With PBEsol, we obtain for the band of the skeletal bend at C bonded to four Si (mixed with the motion of the slab's own bonds; one mode per cell) at the reacting site after the step Si2H6(g) → Si2H5* + H* (at the two atoms of one dimer (bare Si and bare C)) on clean, 2×1-reconstructed (001) face of silicon (2.4 nm² cell) (remark: not checked against measurements; the product may have lower forms; rough, from few k-points) an IR intensity per cell summed over both in-plane directions of 390 km/mol.